monoclinic C3FN (P2_1/m), at 3 GPa by HSE06+D3 → calculated lowest direct bandgap 5.741 eV, directionally averaged hole effective mass (harmonic mean) 2.832 m0
4H hexagonal Ag, -1% uniaxial strain along [0001] by DFT-LDA → average DOS within approximately ±0.2 eV of the Fermi level 0.278 states/eV per atom, average Fermi velocity 13.53 10⁵ m/s
CePt2Zn3 (P6/mmm), -3% biaxial strain in the (0001) plane, other dimensions held by r2SCAN meta-GGA (remark: doubtful) → energy relative to the unstrained structure 29.72 meV atom⁻¹, mean in-plane stress σ∥ (positive = tensile) -9.351 GPa
orthorhombic Mn3Fe2Ni2 (Imm2), at 15 GPa by MEAM (force field) → volume per atom 11.0 Å³/atom
tetragonal Hg2SnS2Te (I4/mmm) by rMS-RPBEl → volume per atom 25.4 Å³/atom
tetragonal Na3GaI4 (I4/mmm) by DFT-LDA (remark: doubtful: it includes the strain energy of another functional's geometry) → E_form -1.25 eV atom⁻¹
monoclinic SrTaH7 (P2_1/m) by DFT (PBEsol) → directionally averaged hole effective mass (harmonic mean) 0.848 m0
cubic TiFeNiGa (F-43m) by PBEsol+SOC (remark: not the ground state; doubtful) → net spin moment 0.20 μ_B/atom
tetragonal Sr5CaCd4 (P4/mmm), +2% biaxial strain in the (001) plane by DFT (PBEsol) → calculated bandgap 0.00 eV
orthorhombic Hf2Pt3Ni3 (Pmmm) by MACE-MPA-0 (machine-learned potential) (remark: without LO-TO splitting) → maximum zone-center phonon frequency (no LO-TO splitting) 198 cm^-1
orthorhombic TiW2Al6 (C222), at 6 GPa by PBEsol+DMFT → highest long-lived on-site d-electron moment in the paramagnetic (PM) phase 0.341 μB, maximum equal-time d-shell moment 1.675 μB, quasiparticle mass renormalisation 1.116
tetragonal Pd3Ag2 (P4/mmm) by HSEsol → average DOS within approximately ±0.2 eV of the Fermi level 0.441 states/eV per atom